Compound, Space group, Case, Method, Remark, Result
"substrate-free ZrO2 film 6 cation layers thick, cut parallel to the (001) plane of the tetragonal P42/nmc crystal", -, "orientation given for a 3.6 × 3.6 × 5.2 Å bulk cell, each surface carrying 4 adsorbed H2O per 26 Å²", PBEsol on r2SCAN+rVV10 geometries, the same calculation in r2SCAN+rVV10 missed its lab check; the bare film is only metastable; it may have no barrier to the lower form; only metastable, "energy change from the bare film (per H2O taken up, negative if favorable) -0.948 eV"
"single In adatom on θ-TaN(0001), with a full layer of NH in the places of the next N", -, -, r2SCAN+rVV10, this method missed its lab check on metal adatoms; the program warned about an electronic state; the slab's magnetism may be an artefact; an idealized termination, adsorption energy from the free atom (negative if bound) -2.137 eV
S diffusion toward the bulk at the (100) face of Ni in its ferromagnetic state, -, "1.8 S per nm², inward diffusion, most stable site on the surface to most stable site at 2.15–4.3 Å depth", RPBE + harmonic transition-state theory on rescaled rev-vdW-DF2 geometries and vibrations, "not checked against measurements; rough, as the saddle is mainly a motion of other atoms; the saddle leads to a state with a displaced host atom", log10 of the rate constant in s⁻¹ (200 °C) -30.0; log10 of the rate constant in s⁻¹ (300 °C) -22.5; log10 of the rate constant in s⁻¹ (400 °C) -17.3
Ru, P63/mmc, "cleavage through a sheet of Ag on Ru sites in the (0001) plane, 3.95 Ag per nm² or 1 per 4 primitive cells of the plane, neutral cell, cut between atomic planes 2.13 Å apart", RPBE on rescaled r2SCAN geometries, not checked against measurements, "change in the rigid work of separation per Ag atom (from the pure crystal's) -1.48 eV; peak traction (in rigid separation, estimated at r2SCAN's peak opening) 29.2 GPa; relative change in the peak traction (from the pure crystal's, estimated at r2SCAN's peak opening) -16.3 %"
"CO2(ads) → CO(ads) + O(ads) on tetragonal MoSi2(112) (Si termination, O precoverage 12.1 nm⁻²)", -, 1.24 nm² of surface per periodic cell, harmonic transition-state theory on optB88-vdW//rev-vdW-DF2, "the same calculation in rev-vdW-DF2 missed its lab check on clean surfaces' barriers; the surface itself rearranges; the layer rearranges into a higher form than its reference, and a lower one may exist; the layer has a lower arrangement that the search missed; the barrier may be too high, as the path starts above the reactants' lowest state; may include a further rebuilding of the surface", log10 of the forward rate constant in s⁻¹ (200 °C) 8.2; log10 of the forward rate constant in s⁻¹ (300 °C) 9.6; log10 of the forward rate constant in s⁻¹ (400 °C) 10.5
amorphous Al2O3 with a surface F coverage of 7.2 nm⁻², -, "etch step HCl(g) → Cl (on 1 Al) + H (on 1 O), with the surface's O-Al and O-Al parted (HCl splitting its H-Cl bond, starting over Al and O), computational cell spanning 1.11 nm² in the surface plane", RPBE//r2SCAN+rVV10, "not checked against measurements; one patch of a glass that a learned potential made; other bonds change too; the surface is metastable, as it has a lower form", "energy of the same dissociation (from the separated reactants to its lowest product found, which may be bonded otherwise than in the equation) -0.50 eV"
bare GaN (10-10) substrate, -, "Cl atom (in Cl4Si2; bonded to Si, and to Ga of the surface; one of 2 alike) of reacted Si2Cl6 (split into Cl4Si2 (on Ga and N) and 2 × Cl (on Ga)), adsorbed at a surface density of 1.01 × 10¹⁴ per cm²", r2SCAN on r2SCAN+rVV10 geometries, other products may be lower, "Bader charge of Cl (ground state) -0.70 e; Bader charge of Cl (with the core hole, counting its charge) -0.03 e; adsorbate's gain of Bader electrons with the core hole (which overstates the charge transfer) 0.24; range of the initial-state Cl 2p3/2 shifts over the like atoms (highest less lowest) 0.10 eV"
ZrCp(NMe2)3 adsorbed on bare wurtzite ZnO(10-10), -, 0.54 intact molecules per nm², rev-vdW-DF2//r2SCAN+rVV10, "not checked against measurements; partly dissociated, with a bond stretched by over 18%", adsorption energy (negative if bound) -2.63 eV
HfO2/GaN(0001) interface with a nearby nitrogen vacancy, -, "1.5 Å deep in GaN from interface 1, the Ga-polar (0001) face of GaN in contact with HfO2, 4-fold Ga coordinated", HSE, one site in one model; shallow levels aren't counted; the defect moves or rebonds away from this site; includes a wider rearrangement of the stack, stable charge with the Fermi level at the VBM of GaN 3 e; stable charge with the Fermi level at the CBM of GaN 1 e
ZrSiO4, "I41/amd, No. 141", "point defect La_Zr, charge 0, spin 1/2, about C1 symmetry, nucleus: Zr with 8 O at 2.05 to 2.31 Å, 2.11 Å from the atom with the most spin", PBEsol on HSE06 geometries, the defect's images may have set the spin's place; the isotropic part lacks core polarization, axial ⁹¹Zr hyperfine coupling b (A∥ = a + 2b) 0.33 MHz
bare TiSi2 (001) substrate (C54 phase), -, "surface Ti atom (bonded to 8 Si, and to Cl of the adsorbate; 0.1 Å above the adsorbate-free surface's top heavy atom; one of 2 alike) beside reacted MoCl5 (split into Cl3Mo (on Si and Ti) and 2 × Cl (on Ti)), adsorbed at a surface density of 0.64 × 10¹⁴ per cm²", RPBE ΔSCF on r2SCAN+rVV10 geometries, "its lab check passed, but had no case like this; the thin slab distorts; the surface is metastable, as it has a lower form; may be in another magnetic state; its calibration, in a metal, may not carry over; other products may be lower", "core-level Ti 2p3/2 binding energy (from the Fermi level, calibrated to one measured line) 454.13 eV"
"α-cristobalite SiO2(101) with 4.9 single silanols per nm², after replacing 1.2 OH per nm² by Cl", -, 1.63 nm² cell, r2SCAN+rVV10, -, highest occupied level of the slab's upper half (relative to vacuum) -8.33 eV; lowest unoccupied level of the slab's upper half (relative to vacuum) -1.62 eV
gaseous ZnMe(iBu), -, name: isobutyl(methyl)zinc, G0W0@ωB97X-D3(BJ)//ωB97X-D3(BJ), not checked against measurements, "binding energy of occupied level 8 (counted from the highest, with levels of like energy grouped) 14.7 eV; binding energy of occupied level 9 (counted from the highest, with levels of like energy grouped) 14.8 eV; binding energy of occupied level 10 (counted from the highest, with levels of like energy grouped) 15.6 eV; binding energy of occupied level 11 (counted from the highest, with levels of like energy grouped) 16.4 eV; binding energy of occupied level 12 (counted from the highest, with levels of like energy grouped) 16.5 eV; binding energy of occupied level 13 (counted from the highest, with levels of like energy grouped) 18.4 eV"
•As(Ga2As) dangling bond near the Al2O3/GaAs(001) interface with As termination, -, "1.2 Å into the GaAs from interface 1, the upper As-terminated (001) face of GaAs against Al2O3, total charge 0, reaction: As• + HF → As-F + H", r2SCAN+rVV10, "one path at one site in one model; the released atom ends up bonded, not free; an end point may not be fully relaxed; more than one step, with one saddle converged; the path dips below its start; not checked against measurements", forward barrier 1.99 eV
W substituting for Co at the Σ3 (112)[1-10] symmetric tilt grain boundary in fluorite CoSi2, -, 0.96 solute atoms per nm², LAK + Landauer transport, the same calculation in r2SCAN missed its lab check on pure metals' clean boundaries; may not be converged, specific resistance added to the clean boundary's 0.41 fΩ m²; specific resistance 2.21 fΩ m²; mean electron reflection probability 64.1 %; Landauer conductance per area 0.2898 ×10¹⁵ S/m²
Ge_Cu substitutional defect at the (101) symmetric [010]-tilt grain boundary in θ-CuAl2, -, "site of lowest segregation energy, one solute atom per 0.92 nm²", r²SCAN, a lower structure of the clean boundary exists, shortest Ge-Cu distance from the solute 2.48 Å; shortest Ge-Al distance from the solute 2.56 Å; Voronoi volume of the Ge solute 14.7 Å³